Calculated properties

| Compound | Space group | Method | Remark | Conduction-band effective mass [m_0] |
|---|---|---|---|---|
| SrCa2In2As4 (strontium calcium indium arsenide) | C2/m, no. 12 | SOGGA11 | - | 0.34 |
| ZnPb3STeSe2 | Amm2, no. 38 | PBEsol | doubtful: it relaxed to a cell whose proportions differ from the given one's by over 8% | 0.20 |
| MgHfF6 | Fm-3m | PBEsol | - | 0.61 |
| RhSc3S6 | R-3 | PBEsol | - | 0.97 |
| Ti2N2O | I4/mmm, no. 139 | rSCAN | doubtful | 0.31 |
| CuLi4NF2 | Immm, no. 71 | r2SCAN | - | 0.59 |
| ScBr2I | C2/m | vdW-DF2 | doubtful | 1.59 |
| W4SeS3Te4 | Pm, no. 6 | rVV10 | doubtful | 0.67 |
| ScSnIO6 | P312 | HISS | - | 0.84 |
| ZrSnPtSe6 | Cm | r2SCAN+D3(BJ) | - | 0.75 |
| RbLiMgSe2 (rubidium lithium magnesium selenide) | I-4m2, no. 119 | vdW-DF-cx | - | 0.23 |
| MgCa2TeS2 | C2/c, no. 15 | PBEsol | - | 0.42 |
| ZrSnSiGeO7 | P1, no. 1 | HSE03 | - | 1.41 |
| K3Au3P2 (potassium gold phosphide) | R-3m, no. 166 | PBEsol+D3(BJ) | - | 0.15 |
| ZnIr2Te4 (zinc iridium telluride) | Fd-3m, no. 227 | r2SCAN | - | 0.35 |
| Li3NaK2Cs2Te4 | Fmm2, no. 42 | vdW-DF2 | - | 0.24 |
| BeZnTe2 (beryllium zinc telluride) | I-42d, no. 122 | HLE16 | doubtful | 0.20 |
| KRhSe2 (potassium rhodium selenide) | P-3m1, no. 164 | PBEsol | - | 0.33 |
| Ge2As2S2Te3 | R3m | r2SCAN+rVV10 | - | 0.16 |
| KAlS2 (potassium aluminum sulfide) | Ama2, no. 40 | r2SCAN | - | 0.39 |
| WScBaNaO6 | F-43m, no. 216 | vdW-DF2 | doubtful | 0.68 |
| TlNa2PBr6 | R-3, no. 148 | PBEsol | doubtful | 0.54 |
| Zn4SSe2Te | Pmm2 | LDA | - | 0.09 |
| Zn4CdSe2Te3 | R3m, no. 160 | HSE06 | - | 0.13 |
| CsNa2TlCl4 (cesium sodium thallium chloride) | P2/m, no. 10 | HSE06 | - | 0.63 |
| SnCd2SiAs4 | I-4, no. 82 | PBEsol+D3(BJ) | doubtful: the gap is so narrow that the bands may be inverted | 0.02 |
| Gd6TeO12 | R-3 | HSEsol | - | 0.62 |
| Y2MgSiO6 | I4/m, no. 87 | MS-PBEl | - | 0.67 |
| PdRb2TeSe | Imm2, no. 44 | LDA | - | 0.49 |
| Al2Se5 | I4/m | LDA | - | 0.56 |
| Cs2InGaSe4 | C2 | r2SCAN+SOC | - | 0.31 |
| Sr2NF (strontium nitride fluoride) | R-3m, no. 166 | mBJ | - | 0.72 |